First-principles data

AgNi4Se8 [F-43m, cubic]; DFT-r2SCAN; absorption of a small sphere in water (400 to 700 nm) 23 μm²/μm³; absorption of a small sphere in water (700 to 1350 nm) 5.9 μm²/μm³
YRhBi [Pnma]; DFT-r2SCAN; absorption of a small sphere in water (400 to 700 nm) 13 μm²/μm³; absorption of a small sphere in water (700 to 1350 nm) 7.8 μm²/μm³
SrPd2Ga2 [P4/nmm, tetragonal]; DFT-r2SCAN; absorption of a small sphere in water (400 to 700 nm) 35 μm²/μm³; absorption of a small sphere in water (700 to 1350 nm) 3.6 μm²/μm³
LaCu2Au4 [I4/mmm, tetragonal]; DFT-r2SCAN; absorption of a small sphere in water (400 to 700 nm) 22 μm²/μm³; absorption of a small sphere in water (700 to 1350 nm) 4.6 μm²/μm³